Compound, Space group, Theory, Result
YPb3, Pm-3m, r2SCAN, Y 4d contribution to N(E_F) in states per eV per Y atom 0.70; Pb 6s contribution to N(E_F) in states per eV per Pb atom 0.095; Pb 6p contribution to N(E_F) in states per eV per Pb atom 0.51
CaPd4ZnSb2, R-3m, r2SCAN, Ca 3d contribution to N(E_F) in states per eV per Ca atom 0.29; Pd 4d contribution to N(E_F) in states per eV per Pd atom 0.32; Zn 3d contribution to N(E_F) in states per eV per Zn atom 0.008; Sb 5s contribution to N(E_F) in states per eV per Sb atom 0.049; Sb 5p contribution to N(E_F) in states per eV per Sb atom 0.70
CuGaLa₃Se₇, P6₃, r2SCAN+rVV10, La 5d contribution to N(E_F) in states per eV per La atom 0.090; La 4f contribution to N(E_F) in states per eV per La atom 0.076; Cu 3d contribution to N(E_F) in states per eV per Cu atom 0.81; Ga 4s contribution to N(E_F) in states per eV per Ga atom 0.009; Ga 4p contribution to N(E_F) in states per eV per Ga atom 0.026; Se 4p contribution to N(E_F) in states per eV per Se atom 0.60
AgBaBi₂In, I-4m2, r2SCAN+rVV10, Ba 5d contribution to N(E_F) in states per eV per Ba atom 0.11; Ag 4d contribution to N(E_F) in states per eV per Ag atom 0.009; In 5s contribution to N(E_F) in states per eV per In atom 0.048; In 5p contribution to N(E_F) in states per eV per In atom 0.040; Bi 6s contribution to N(E_F) in states per eV per Bi atom 0.009; Bi 6p contribution to N(E_F) in states per eV per Bi atom 0.082
Cd₂LaPd, Cmcm, r2SCAN, La 5d contribution to N(E_F) in states per eV per La atom 0.78; La 4f contribution to N(E_F) in states per eV per La atom 0.088; Pd 4d contribution to N(E_F) in states per eV per Pd atom 0.11; Cd 4d contribution to N(E_F) in states per eV per Cd atom 0.007
CaNiSn2, Cmcm, r2SCAN, Ca 3d contribution to N(E_F) in states per eV per Ca atom 0.24; Ni 3d contribution to N(E_F) in states per eV per Ni atom 0.35; Sn 5s contribution to N(E_F) in states per eV per Sn atom 0.061; Sn 5p contribution to N(E_F) in states per eV per Sn atom 0.26
Ru2GeSi, P4/mmm, r2SCAN, Ru 4d contribution to N(E_F) in states per eV per Ru atom 0.15; Ge 4s contribution to N(E_F) in states per eV per Ge atom 0.062; Ge 4p contribution to N(E_F) in states per eV per Ge atom 0.057; Si 3p contribution to N(E_F) in states per eV per Si atom 0.062
GaLa₂Zn₂, Cmmm, r2SCAN, La 5d contribution to N(E_F) in states per eV per La atom 1.41; La 4f contribution to N(E_F) in states per eV per La atom 0.14; Zn 3d contribution to N(E_F) in states per eV per Zn atom 0.017; Ga 4s contribution to N(E_F) in states per eV per Ga atom 0.034; Ga 4p contribution to N(E_F) in states per eV per Ga atom 0.57
Ir₄MnSc₃, P4/mmm, r2SCAN, Sc 3d contribution to N(E_F) in states per eV per Sc atom 0.15; Mn 3d contribution to N(E_F) in states per eV per Mn atom 0.29; Ir 5d contribution to N(E_F) in states per eV per Ir atom 0.32
CuScZr, C2/m, r2SCAN, Sc 3d contribution to N(E_F) in states per eV per Sc atom 0.90; Zr 4d contribution to N(E_F) in states per eV per Zr atom 0.84; Cu 3d contribution to N(E_F) in states per eV per Cu atom 0.11
La₄Rh₂Zn₅, P2/m, r2SCAN, La 5d contribution to N(E_F) in states per eV per La atom 1.00; La 4f contribution to N(E_F) in states per eV per La atom 0.12; Rh 4d contribution to N(E_F) in states per eV per Rh atom 0.37; Zn 3d contribution to N(E_F) in states per eV per Zn atom 0.010
Al₂GaGe₂IrSc₃, Amm2, r2SCAN, Ge 4p contribution to N(E_F) in states per eV per Ge atom 0.062